First-principles data

Within DFT (PBEsol), NiGe [Pnma] (MnP-type structure, axes b < a < c, in shear on (010) along [001], other stresses relaxed) (remark: the same calculation in r2SCAN missed its lab check) is found to have an ideal shear strength (ISS) taken as the first peak in true stress of 5.72 GPa.

Within rev-vdW-DF2 on r2SCAN+rVV10 geometries, one CH4 molecule on suspended single-layer hexagonal BN containing an 16-atom vacancy of four rings fused as in pyrene, with 10 edge atoms each passivated by a single H (relaxed defect asymmetric between its two sides, one designated the upper) (remark: r2SCAN+rVV10 missed its lab check on the few such cases measured; the top lies outside the opening, and another way may avoid it; partly strain, at r2SCAN+rVV10's lattice constant; only a gas that has settled in a well meets a barrier) is found to have a permeation transition-state energy relative to the gas phase of -0.116 eV.

Within DFT (PBEsol), the band of the antisymmetric Ti-N stretch of N bonded to two C, Ir and Ti (mixed with the skeletal bend at N bonded to two C, Ir and Ti; one mode per cell) at the reacting site after the step Ti(NMe2)4 → Ti(NMe2)3* + NMe2* on bare Ir(111) surface (simulation cell of 1.0 nm²) (remark: not checked against measurements; the product may have lower forms) is found to have a per-cell infrared absorption intensity for light polarized normal to the surface of 0.6 km/mol.

Within PBEsol on HSE06 geometries, a Rh-for-Si substitution in 3C-silicon carbide (3C polytype, charge -1, spin 1, about Cs symmetry, nucleus: C with 3 Si at 1.84 to 1.87 Å and 1 Rh at 2.02 Å, 2.02 Å from the atom with the most spin, mean of 2 alike) (remark: the ground state is unsure) is found to have a ¹³C isotropic hyperfine parameter a_iso of 0.15 MHz, an anisotropic ¹³C HFC A_aniso (A∥ = A_iso + 2A_aniso) of 3.36 MHz and a Voronoi atomic spin population ρ of 0.085 electrons.